First-principles data

* SiTe2 (P21/c): r²SCAN+rVV10 theoretical band gap 0.96 eV
* SnNbO3F (Pna21): HSE formation energy -2.28 eV/atom
* SrCaS2 (Fd-3m): r²SCAN shear modulus 38 GPa, Young's modulus 94 GPa
* Ac2CoN2 (I4/mmm), j: 0.44, double counting: following, bands: r2scan, kelvin: 600: r²SCAN+DMFT at 600 K with J = 0.44 eV, paramagnetic paramagnet's gap by DMFT 0.0 eV, paramagnet's largest lasting local moment along one axis by DMFT 0.79 μB, largest instantaneous local moment along one axis by DMFT 1.36 μB
* In2WO3 (P1): r²SCAN formation energy -1.52 eV/atom
* Mo2SiO5 (R32): r²SCAN magnetic moment 0.00 μB/atom
* InSn3Sb (C2/m), (11-1) surface: r²SCAN+rVV10 work function 4.42 eV
* Cs2Se2O7 (C2/c): r²SCAN shear modulus 7 GPa, Young's modulus 19 GPa
* NaCaY2Mn2Zr2O12 (Cc): r²SCAN volume 11.8 Å³/atom
* Fe4Ga3Ge (Im-3m): revTPSS largest atomic moment 0.39 μB, magnetisation 0.18 T, size of the spin polarisation at Fermi level 67 %, lead of parallel spins over the best other order 10 meV per magnetic atom
* NbWCo2 (P4/nmm): r²SCAN formation energy 0.00 eV/atom
* Cs3MnI5 (I4/mcm): r²SCAN+U+rVV10 (remark: the magnetic order is undecided) largest atomic moment 4.50 μB, magnetisation 0.14 T, lead of parallel spins over the best other order 0.0 meV per magnetic atom
* Y2O2Te (P6_3/mmc): r²SCAN+rVV10 magnetic moment 0.00 μB/atom
* HfFeZn2 (P3m1): r²SCAN (remark: the magnetic order is undecided) largest atomic moment 2.51 μB, magnetisation 0.28 T, size of the spin polarisation at Fermi level 13 %, lead of parallel spins over the best other order 0.0 meV per magnetic atom
* Mg2Fe2Tc2O9 (P-3c1): HSE largest atomic moment 3.93 μB, magnetisation 0.00 T
* Ti3CrMn2C (Fd-3m): r²SCAN bulk modulus 120 GPa